Computed values

crystal; space group; method; remark; enthalpy of mixing ΔH_mix from the P3m1 end members LaScTe3 and LaGaTe3 [meV atom⁻¹]
La3ScGa2Te9; P31m; PBE0; doubtful: it includes the strain energy of another functional's geometry; 0.548